First-principles data

gas-phase reaction PtHMe(cod) → Pt(cod) + CH4, cod: 1,5-cyclooctadiene | PBE0-D3(BJ) | absolute wavenumber of the transition state's imaginary normal mode 657 cm⁻¹ | length of the Pt-H bond being cleaved at the first-order saddle point 1.604 Å | length of the Pt-C bond being cleaved at the first-order saddle point 2.148 Å | C···H separation in the TS structure for the nascent bond 1.394 Å